transition-state theory on r2SCAN+rVV10 predicts that the reaction O-H* + Y(MeCp)3 → O-Y(MeCp)2* + MeCpH (Y(MeCp)3 = tris(methylcyclopentadienyl)yttrium) at a full inhibitor layer of (dimethylamino)trimethylsilane (bound by SiMe3(NMe2) + H* → SiC3H9* + C2H7N; 2.5 per nm²) on OH-terminated amorphous HfO₂ (6.7 OH nm⁻²) (1.19 nm² cell, gas at 10 Pa) (remark: not checked against measurements; a surface atom is drawn up, over an unknown barrier; an unconfirmed saddle; one patch of a glass that a learned potential made; with estimated vibrations) has an Arrhenius Ea of the reaction from the adsorbed state at 250 °C of 2.43 eV, a log10 of the pre-exponential factor for the reaction from the adsorbed state in s⁻¹ at 250 °C of 11.1, a log10 of the rate constant from the adsorbed state in s⁻¹ at 250 °C of -12.4, a lg(k_rev/s⁻¹), T = 250 °C of 7.5 and a log10 of the fraction of impinging molecules that react at 250 °C of -23.1.
transition-state theory on r2SCAN+rVV10 gives the reaction MoCl5 → MoCl4* + Cl* at a full inhibitor layer of phenol (bound by phenol → C6H5O* + ½ H2; 5.6 per nm²), less one molecule per cell, on bare (100) face of TiN (1.78 nm² cell, gas at 10 Pa) (remark: not checked against measurements; each molecule is taken to wait as the bound ion; from a constrained structure, not a true saddle; its electronic state is in doubt; the adsorbed precursor is ionized, so this holds only at about one per cell; the top may be a constrained point on the way into the layer; with estimated vibrations) a lg(r_net / s⁻¹) per site, competing pathways excluded, T = 250 °C of -3.5, a lg(r_net / s⁻¹) per site, competing pathways excluded, T = 400 °C of -0.7 and a lg(r_net / s⁻¹) per site, competing pathways excluded, T = 550 °C of -0.8.
transition-state theory on optB88-vdW//r2SCAN+rVV10 predicts that the reaction Hf(NMe2)4 → Hf(NMe2)3* + NMe2* (Hf(NMe2)4 = tetrakis(dimethylamido)hafnium) at a full inhibitor layer of aniline (bound by aniline → C6H6N* + ½ H2; 3.5 per nm²) on W(110), with half a layer of O in threefold hollows (2×1) (1.70 nm² cell, gas at 10 Pa) (remark: not checked against measurements; from a constrained structure, not a true saddle; the inhibitors move aside, over an unknown barrier; with estimated vibrations) has a log10 of the rate constant from the adsorbed state in s⁻¹ at 250 °C of -16.1.
transition-state theory on r2SCAN+rVV10 gives the reaction Ru(EtCp)2 → C14H17Ru* + H* (by C-H scission; Ru(EtCp)2 = bis(ethylcyclopentadienyl)ruthenium) at a full inhibitor layer of phenol (bound by phenol → C6H5O* + ½ H2; 2.5 per nm²), less one molecule per cell, on Ru (0001), bare (1.57 nm² cell, gas at 10 Pa) (remark: not checked against measurements; an unconfirmed saddle; with estimated vibrations) an Arrhenius Ea of the reaction from the adsorbed state at 250 °C of 0.51 eV, a log10 of the pre-exponential factor for the reaction from the adsorbed state in s⁻¹ at 250 °C of 12.8, a log10 of the rate constant from the adsorbed state in s⁻¹ at 250 °C of 7.9, a lg(k_rev/s⁻¹), T = 250 °C of -1.2 and a log10 of the fraction of impinging molecules that react at 250 °C of -0.8.